* (101) tetragonal vanadium diantimonide surface [#140], 6.3-Å-thick slab: r2SCAN meta-GGA (remark: doubtful) work function 4.40 eV
* tetragonal Al2IrRhRu2Ti2 [#107]: DFT-LDA (remark: doubtful: it includes the strain energy of another functional's geometry) energy of mixing from TiRuRhAl and TiRuIrAl in the P4mm structure -4.274 meV/atom
* monoclinic ordered Hf0.5Zr0.5Se2 [#11], ultrathin sheet, 1L: HSE06@PBE computed band gap 1.26 eV
* (110) cubic nickel(II) oxide surface [#225], 8.6-Å-thick slab: optB86b-vdW (remark: doubtful: it includes the strain energy of another functional's geometry) surface energy 1.09 J/m²